Formula  Space group  Case  Functional  Remark  Result
CdPSeTe2  C2/m  -  rVV10  without LO-TO splitting  ω_max(Γ) 394 1/cm
MgCu2GeTe4  I-42m  under an applied pressure of 4 GPa  DFT-HSE06  -  computed minimum direct energy gap 1.170 eV
Cs2Pb2I2Cl3Br  Amm2  -  DFT-r2SCAN  -  mean separation ⟨d⟩ between iodine and its 2 closest neighbors 3.192 Å
MgScInGa  Pmmm  -  HSE12s  without LO-TO splitting  ω_max(Γ) 284 1/cm